First-principles data

formula	case	method	remark	⁶⁷Zn quadrupolar coupling constant C_Q [MHz]	asymmetry parameter η of the electric field gradient tensor
amorphous InGaZnO4 (cooled at 3 K/ps)	Zn atom (bonded to 4 O; 3.24 Å from the defect) at interstitial H (charge +1; as a hydroxyl; nearest metals Ga at 2.3 Å, Ga at 2.7 Å, In at 2.8 Å, Zn at 2.9 Å and In at 3.0 Å)	r2SCAN	such values missed their lab check; a learned potential made the glass; includes a lasting rearrangement of the glass	37.1	0.34